Be-Si co-doped h-BN-like AlN (8.33% Be, 8.33% Si of cation sites), constrained to be planar, σ = 0, single SQS configuration, Al₄₀Be₄Si₄N₄₈ by r2SCAN (remark: not checked against measurements) => energy referenced to the wurtzite polymorph 250.6 meV per formula unit
Mg+Si co-substituted rocksalt Al₀.₇₅Sc₀.₂₅N (cation-site fractions: 8.33% Mg, 8.33% Si), σ = 0, single SQS configuration, Al₂₈Sc₁₂Si₄Mg₄N₄₈ by PBEsol (remark: the same calculation in r2SCAN+rVV10 missed its lab check) => energy referenced to the wurtzite polymorph 109.9 meV per formula unit
Li+Ti co-substituted rocksalt GaN (cation-site fractions: 4.17% Li, 8.33% Ti), σ = 0, single SQS configuration, Ga₄₂Ti₄Li₂N₄₈ by r2SCAN (remark: the same calculation in r2SCAN+rVV10 missed its lab check) => energy referenced to the wurtzite polymorph 747.5 meV per formula unit
Zn+Sn co-substituted rocksalt AlN (cation-site fractions: 8.33% Zn, 8.33% Sn), σ = 0, single SQS configuration, Al₄₀Zn₄Sn₄N₄₈ by LDA (remark: the same calculation in r2SCAN+rVV10 missed its lab check) => energy referenced to the wurtzite polymorph 296.7 meV per formula unit
Mg-V co-doped h-BN-like AlN (25% Mg, 12.5% V of cation sites), constrained to be planar, σ = 0, single SQS configuration, Al₃₀Mg₁₂V₆N₄₈ by r2SCAN (remark: not checked against measurements) => energy referenced to the wurtzite polymorph 77.6 meV per formula unit
cubic rocksalt (B1) ZnO doped with yttrium on 4.17% of the cation sites, charge-balanced by vacancies on 2.08% of the cation sites, σ = 0, single SQS configuration, Zn₄₅Y₂O₄₈ by PBEsol (remark: the same calculation in r2SCAN+rVV10 missed its lab check) => energy referenced to the wurtzite polymorph 178.1 meV per formula unit
Ca/Si co-doped zinc-blende Al₀.₇₅Sc₀.₂₅N (2.08% Ca and 2.08% Si, as fractions of cation sites), σ = 0, single SQS configuration, Al₃₄Sc₁₂SiCaN₄₈ by HSE06 on r2SCAN+rVV10 geometries (remark: not checked against measurements) => energy referenced to the wurtzite polymorph 112.5 meV per formula unit
zinc blende Al0.75Sc0.25N with Zn on 2.08% of the cation sites and Zr on 2.08% of the cation sites, stress-free, one quasi-random Al34Sc12ZrZnN48 cell by HSE06 on r2SCAN+rVV10 geometries (remark: not checked against measurements) => energy referenced to the wurtzite polymorph 110.9 meV per formula unit
layered hexagonal (held flat) AlN with Mg on 25% of the cation sites and Zr on 25% of the cation sites, with the dopants confined to every second basal plane, no external stress, supercell composition Al₂₄Mg₁₂Zr₁₂N₄₈ by PBEsol (remark: not checked against measurements) => energy referenced to the wurtzite polymorph 42.6 meV per formula unit
(Ti, C)-codoped rock-salt Al₀.₇₅Sc₀.₂₅N with 8.33% of the cations replaced by Ti and 8.33% of the anions by C, σ = 0, single SQS configuration, Al₃₂Sc₁₂Ti₄C₄N₄₄ by LDA (remark: the same calculation in r2SCAN+rVV10 missed its lab check) => energy referenced to the wurtzite polymorph 12.2 meV per formula unit
layered hexagonal (held flat) AlN with Sr on 8.33% of the cation sites and Hf on 8.33% of the cation sites, stress-free, one quasi-random Al40Sr4Hf4N48 cell by PBEsol (remark: not checked against measurements) => energy referenced to the wurtzite polymorph 216.8 meV per formula unit
zinc blende AlN with Ca on 16.7% of the cation sites and Sn on 16.7% of the cation sites, stress-free, one quasi-random Al32Ca8Sn8N48 cell by LDA (remark: not checked against measurements) => energy referenced to the wurtzite polymorph 34.7 meV per formula unit
Zn-Sn co-doped h-BN-like GaN (8.33% Zn, 8.33% Sn of cation sites), constrained to be planar, σ = 0, single SQS configuration, Ga₄₀Zn₄Sn₄N₄₈ by LDA (remark: not checked against measurements) => energy referenced to the wurtzite polymorph 421.4 meV per formula unit
layered hexagonal (held flat) Al0.67Sc0.33N with Zn on 8.33% of the cation sites and O on 8.33% of the anion sites, stress-free, one quasi-random Al28Sc16Zn4N44O4 cell by HSE06 on r2SCAN+rVV10 geometries (remark: not checked against measurements) => energy referenced to the wurtzite polymorph 86.1 meV per formula unit
rock salt GaN with As on 2.08% of the anion sites, no external stress, supercell composition Ga₄₈N₄₇As by r2SCAN+rVV10 (remark: this method missed its lab check) => energy referenced to the wurtzite polymorph 920.3 meV per formula unit
Ca+Sn co-substituted rocksalt GaN (cation-site fractions: 25% Ca, 25% Sn), σ = 0, single SQS configuration, Ga₂₄Ca₁₂Sn₁₂N₄₈ by r2SCAN (remark: the same calculation in r2SCAN+rVV10 missed its lab check) => energy referenced to the wurtzite polymorph 288.6 meV per formula unit